{"formula": "Pt3Sn2Bi", "sg": "Cmcm, No. 63", "xc": "DFT (r2SCAN)", "states at the Fermi level [per eV per atom]": 0.39}